1. hexagonal GaN, nickel dopant on a gallium site, charge -1, 2 unpaired electrons, no free-carrier scattering, averaged over directions: PBEsol (partly with r2SCAN force constants) + T-matrix and Boltzmann transport (remark: the same calculation in r2SCAN missed its lab check on dopants that give free carriers; the defect's scattering is probably a little low; leaves out scattering by the defect's spin or reorientation; from a small supercell, whose images affect the defect strongly; sensitive to a small gap between the defect's levels) defect concentration n$_d$ that lowers κ$_L$ by 10% at room temperature 6.8e+18 cm⁻³, defect concentration n$_d$ that lowers κ$_L$ by 50% at room temperature 9.1e+19 cm⁻³
2. rhombohedral ZnInGaO$_4$ (R3m), strontium dopant on an indium site, ordered model, charge -1, no free-carrier scattering, averaged over directions: HSE06 (partly with r2SCAN force constants) + T-matrix and Boltzmann transport (remark: the same calculation in r2SCAN missed its lab check on dopants that give free carriers; the defect's scattering is probably a little low; the real, disordered material conducts heat much less well) defect concentration n$_d$ that lowers κ$_L$ by 10% at room temperature 1.8e+20 cm⁻³